Simulation summary

Compound  Symmetry  System  Functional  Remark  Result
scheelite-type SrMoO4  I41/a  Ga substituting for Mo, 1 in 4  PBEsol+U  -  net spin magnetisation per cell 3 Bohr magnetons; maximum local spin moment 0.557 Bohr magnetons
monoclinic Mn2Fe  C2/m, #12  (001)-oriented surface, 11.2 Å film  GGA-PBEsol  -  work function Φ 4.96 eV
trigonal Au3Ag7Sn  P3m1, #156  neutral vacancy on the Ag sublattice (V_Ag) (next to 8 Ag, 2 Au and 1 Sn), 33-atom cell  r2SCAN meta-GGA  -  average DOS within approximately ±0.4 eV of the Fermi level 0.285 states/eV per atom
triclinic Ba2GaSnP  P-1, #2  neutral vacancy on the Ba sublattice (V_Ba) (3-fold site), 30-atom cell, from the pure elements  PET-OMat-S (machine-learned potential)  -  formation energy 3.53 eV
rock-salt columbium carbide  Fm-3m, #225  W incorporated on the Nb sublattice (W_Nb), 1 in 16  GGA-PBEsol  doubtful  ΔE_sub 1.42 eV
tetragonal U2SbN2  I4/mmm, #139  (100)-oriented surface, 5.7 Å film  GGA-PBEsol  -  work function Φ 2.99 eV
Li2PbO3  C2/c  (010) surface, 9.3 Å film  MACE-MPA-0 (machine-learned potential)  -  specific surface energy 1.38 J m-2
orthorhombic GaAl7Sb8  Pmm2, #25  -  HSE06 hybrid DFT  -  D_calc 4.363 g/cm^3; mean nearest-neighbour distance 2.669 Å; unit cell dimension a 4.361 Å; b-axis length 8.723 Å; lattice parameter c 12.33 Å; mean nearest-neighbour (NN) distance of antimony for a coordination number of 4 2.671 Å
trigonal Au3In4Bi3  P3m1, #156  (11-20)-oriented surface, 4.4 Å film  HSE06 hybrid DFT  doubtful: it includes the strain energy of another functional's geometry  specific surface energy 0.34 J m-2
orthorhombic VAl4O7  Cmcm, #63  -  r2SCAN+D3(BJ)  -  maximum local spin moment 2.405 Bohr magnetons
orthorhombic FeSc2SiGe  Imm2, #44  -  PBEsol+DMFT  -  largest persistent d-electron local moment in the paramagnet 0.416 Bohr magnetons; largest equal-time local magnetic moment of any d shell 1.826 Bohr magnetons; mass enhancement m*/m 1.268
monoclinic Sc4Si3Ge  Cm, #8  -  r2SCAN meta-GGA  -  D_calc 3.805 g/cm^3; mean nearest-neighbour distance 2.611 Å; unit cell dimension a 8.009 Å; b-axis length 7.381 Å; lattice parameter c 5.360 Å; cell angle beta (conventional cell) 111.9 °